Computed values

orthorhombic Bi<sub>2</sub>MgBa<sub>2</sub> in Cmc2<sub>1</sub> by r²SCAN → hole effective mass (harmonic mean over directions) 0.259 m0
TiNbSi2 in Pmc21 by PET-OMat-S (machine-learned potential) → bulk modulus K 166 GPa